DFT results

| Formula | Space group | Theory | Re(ε) at 633 nm | Imaginary part of the relative permittivity at 633 nm |
|---|---|---|---|---|
| Ti4GeC2Sb | P-6m2 | r2SCAN | 1.6 | 16 |
| Ni₄Pt₄V | I4/mmm, #139 | r2SCAN | -15 | 37 |
| CoIn₂Sc₆ | P6̄2m, #189 | r2SCAN | -0.19 | 16 |
| MgPtAl5 | P4/mmm | r2SCAN | -19 | 32 |
| Cu₄Mg₈Y | I4/mmm, #139 | r2SCAN | -8.8 | 15 |
| GePdSb | P2₁/c, #14 | r2SCAN | 7.6 | 37 |
| Nd5Co19B6 | P6/mmm | r2SCAN | -2.6 | 24 |
| TaMnFe4 | F-43m | r2SCAN | 1.2 | 33 |
| BaBi₂CuPt | P2₁/m, #11 | r²SCAN+rVV10 | 3.4 | 12 |
| Ca3AgAl3Ge2 | P-62m | r2SCAN | 12 | 29 |
| Ge₂PtSr | Cmcm, #63 | r2SCAN | -0.92 | 12 |
| AlCaPt | Pnma, #62 | r2SCAN | -6.3 | 13 |
| La6Sb3AsP2 | C2/m | r²SCAN+rVV10 | 7.3 | 8.1 |
| SrCaSi2 | Amm2 | r2SCAN | 12 | 7.2 |
| ScRu3Sn2 | P-3m1 | r2SCAN | 12 | 18 |
| ScMgIn2 | Cmcm | r2SCAN | -3.7 | 24 |
| Ca₃P₄Pd₄ | Immm, #71 | r2SCAN | 0.09 | 9.9 |
| Ga₂Y₃ | P4/mbm, #127 | r2SCAN | -7.6 | 12 |
| Au₃Ga₂Mg₂ | C2/m, #12 | r2SCAN | -2.9 | 20 |
| Au₄Sr | C2/m, #12 | r2SCAN | -6.4 | 12 |
| CrVW₄ | P4/mmm, #123 | r2SCAN | 2.0 | 28 |
| BaCuIrRh | R3m, #160 | r2SCAN | 5.8 | 16 |
| InOSr₃ | P6₃/mmc, #194 | r²SCAN+rVV10 | 0.82 | 18 |
| CoPdPt | Cmcm, #63 | r2SCAN | -15 | 28 |
| Ca₂Ge₃Rh₄Zn | P4̄m2, #115 | r2SCAN | -5.4 | 18 |
| Pd₄Sr₃Zn₄ | Immm, #71 | r2SCAN | -7.8 | 14 |
| Ag2CuInSe4 | I-42m | r2SCAN | 4.4 | 3.8 |
| HfNi₃Zn₉ | C2/m, #12 | r2SCAN | -5.0 | 18 |
| AgAu₂Zn₅ | I4/mmm, #139 | r2SCAN | -16 | 17 |
| Ca₅In₃ | P6̄2m, #189 | r2SCAN | -6.8 | 10 |
| Ag₈SnZn₂ | C2/m, #12 | r2SCAN | -15 | 19 |
| PtTeCl | P42/mmc | r²SCAN+rVV10 | 3.3 | 1.7 |